Calculated properties

Q: What does PBEsol ΔSCF on r2SCAN+rVV10 geometries give for a C atom (bonded to 3 H and N; one of 6 alike) of intact adsorbed HfCp(NMe2)3 on clean (110) surface of tungsten (adsorbed at a surface density of 0.88 × 10¹⁴ per cm²) (remark: not checked against measurements; partly dissociated, with a bond stretched by over 18%; the hole is probably overscreened in this small cell; a charge-transfer final state, so the main line may lie higher)?
A: The core-level C 1s binding-energy shift (relative to C bonded to 3 H and N in gaseous HfCp(NMe2)3, after adding the adsorbate-free surface's work function) is 0.11 eV.

Q: What does HISS give for a Si vacancy with added 4 H near the interface of pseudomorphic Si0.75Ge0.25 on Si(001) (3.4 angstroms inside the Si₀.₇₅Ge₀.₂₅ from interface 1) (remark: one site in one model; a nearby site is lower; a lower state of another sort isn't counted; not checked against measurements)?
A: The binding energy (positive if bound) relative to 4 free H atoms (charge 0 before and after) is 12.65 eV and the binding energy (positive if bound) relative to 4 free H atoms (Fermi level at mid-gap of Si0.75Ge0.25) is 12.65 eV.

Task: estimate the RPBE result for Al₃Sc (Pm3̄m) (L1_2 structure, uniaxial strain normal to (110), lateral lattice fixed).
Answer: true tensile stress (at 18% tensile strain) 11.7 GPa and true tensile stress (at 21% tensile strain) 12.2 GPa

Q: What does RPBE on r2SCAN geometries give for Be dissolved in Ti₅Si₃ (P6₃/mcm) (chemical-potential range limited by precipitation of the pure elements or by vacancies forming spontaneously, without other compounds as competing phases) (remark: not checked against measurements)?
A: The equilibrium activation energy of diffusion as an interstitial, from its most stable site (Ti-rich) is 2.30 eV and the equilibrium activation energy of diffusion as an interstitial, from its most stable site (Si-rich) is 1.63 eV.

Task: estimate the transition-state theory on HSE06-D3(BJ)//r2SCAN+rVV10 result for the etch step *GaF + HCl(g) → *GaF-Cl + H (on 1 N) (HCl splitting its H-Cl bond) on GaN(10-10), with one F on each top Ga and one H on each top N (0.99 nm² cell) (remark: not checked against measurements).
Answer: log10 of the rate of crossing the barrier in s⁻¹ (from the gas at 1 Torr, per free site, 25 °C) -33.9, log10 of the rate of crossing the barrier in s⁻¹ (from the gas at 1 Torr, per free site, 250 °C) -18.4, log10 of the rate of crossing the barrier in s⁻¹ (from the gas at 1 Torr, per free site, 600 °C) -9.9, log10 of the rate constant of crossing the barrier in s⁻¹ (from the adsorbed state, 25 °C) -32.0, log10 of the rate constant of crossing the barrier in s⁻¹ (from the adsorbed state, 250 °C) -13.4 and log10 of the rate constant of crossing the barrier in s⁻¹ (from the adsorbed state, 600 °C) -3.5

Task: estimate the DD-PBE0 on HSE06 geometries result for germanium-site copper in argutite (GeO₂) (charge +1, spin 2, about C2v symmetry, nucleus: Cu with 6 O at 1.90 to 1.98 Å, part of the defect and with the most spin) (remark: transition-metal guests' couplings missed their lab check; much of the isotropic part may be the PAW potential's error; the orbital term is left out, and may be large).
Answer: isotropic ⁶³Cu hyperfine coupling a -160 MHz

Q: What does DD-PBE0 on r2SCAN geometries give for a single Rh interstitial in amorphous sp² BN (defect charge 0, energetically preferred site of each cell, arithmetic mean over cells) (remark: not checked against measurements; the glass is a bond-switching model; the guest binds to a flaw of the glass in some cells; the glass settled further in some cells)?
A: The solution energy (against a free Rh atom) is -3.70 eV.

Task: estimate the r2SCAN meta-GGA result for substitutional nitrogen (N_O) with additional hydrogen near the a-SiO₂/a-InGaZnO₄ heterointerface (z = 1.1 Å into amorphous InGaZnO₄, with z = 0 at interface 2) (remark: one site in one model; not checked against measurements).
Answer: binding energy (positive if bound) relative to a free H atom (charge 0 before and after) 4.67 eV, binding energy (positive if bound) relative to a free H atom (Fermi level at the VBM of amorphous InGaZnO4) 4.67 eV, binding energy (positive if bound) relative to a free H atom (Fermi level at mid-gap of amorphous InGaZnO4) 4.40 eV and binding energy (positive if bound) relative to a free H atom (Fermi level at the CBM of amorphous InGaZnO4) 3.65 eV

Task: estimate the binary-encounter-Bethe (BEB) theory on Hartree-Fock orbitals with an ωB97M-V threshold result for gaseous BH2Br (name: bromoborane) (remark: this method missed its lab check).
Answer: peak total electron-impact ionization cross section 6.57 Å²

Task: estimate the RPBE result for diffusion of the interstitial O along the coincidence interface of Al3Sc(111) with Si-terminated 3C-SiC(111) (coincidence-site match of 4:13 surface cells, θ = 13.9°, SiC strain 4.1%, 4.1%) (remark: the same calculation in r2SCAN missed its lab check; an idealized interface).
Answer: migration barrier (along [10-1]) 1.57 eV, migration barrier (along [-12-1]) 1.57 eV, migration barrier in the easiest direction minus the bulk's 1.05 eV and migration barrier in the easiest direction minus the bulk's, plus the segregation energy -0.23 eV

Q: What does LAK on r2SCAN geometries give for an O atom (bonded to 2 Ga and 1 Zn; 2.95 Å from the defect) at interstitial H (charge -1; as H on metal; nearest metals Ga at 1.6 Å, Zn at 1.8 Å, Zn at 3.0 Å, Ga at 3.4 Å and Ga at 3.4 Å) in a-Ga-Zn-O (cation ratio Ga:Zn = 2:1) (remark: such values missed their lab check; a learned potential made the glass; usually not the lowest form at this charge)?
A: The quadrupole coupling C_Q of ¹⁷O is 5.37 MHz.

Q: What does optB86b-vdW give for monolayer SnS2 on a polar monolayer of α-In2Se3-type Al2Se3 (1×1 on 1×1 cells, the polar layer strained to fit, the polar layer's dipole away from SnS2, which lies on its sixfold side) (remark: not checked against measurements; sensitive to the choice of valence shells)?
A: The interlayer binding energy is 20.39 meV/Å² and the interlayer spacing between the facing atomic planes is 3.080 Å.

Task: estimate the harmonic transition-state theory on rev-vdW-DF2 result for the reaction Al(N(CH3)2)(EtCp)* → Al(EtCp)* + N(CH3)2* on Al-terminated Ni2Al3(10-11) (remark: this method missed its lab check on barriers).
Answer: log10 of the forward rate constant in s⁻¹ (200 °C) 5.8, log10 of the forward rate constant in s⁻¹ (300 °C) 7.1, log10 of the forward rate constant in s⁻¹ (400 °C) 8.0 and log10 of the backward rate constant in s⁻¹ (300 °C, per site at unit coverages) 5.8

Q: What does r2SCAN+rVV10 give for a cluster of 4 silver atoms on hydroxylated monoclinic HfO₂(1̄11) with 2.3 terminal OH per nm² and 2.3 bridging OH per nm² (most stable isomer not lying flat on the surface)?
A: The shortest Ag-Ag distance within the cluster is 2.60 Å, the shortest distance to a surface O atom is 2.28 Å, the net Bader charge on the cluster is 0.12 e, the net Hirshfeld spin moment on the cluster is 0.0 μB and the adhesion energy against the free cluster frozen in this shape (positive if bound) is 2.63 eV.

Task: estimate the r2SCAN on HSE06 geometries result for a pair made of zirconium-site gallium and an oxygen vacancy in m-ZrO₂ (charge +2, spin 1/2, on the O site with 3 Zr at a mean 2.09 Å, about C1 symmetry, nucleus: Ga with 5 O at 1.92 to 2.03 Å, part of the defect, 1.97 Å from the atom with the most spin) (remark: the isotropic part lacks core polarization; in a test radical the isotropic part was over 25% off the all-electron value).
Answer: isotropic ⁶⁹Ga hyperfine coupling a -80.2 MHz and axial ⁶⁹Ga hyperfine coupling b (A∥ = a + 2b) 0.83 MHz

Task: estimate the r2SCAN + defect scattering theory result for a pair made of an interstitial nitrogen atom and an aluminum vacancy in Al₃Zr (I4/mmm) (vacancy on the 4d Al site, in a hole beside the vacant site, D023 structure) (remark: not checked against measurements).
Answer: residual resistivity in the dilute limit (averaged over directions) 36.6 μΩ cm per at.%, residual resistivity in the dilute limit (along a) 28.0 μΩ cm per at.% and residual resistivity in the dilute limit (along c) 54.0 μΩ cm per at.%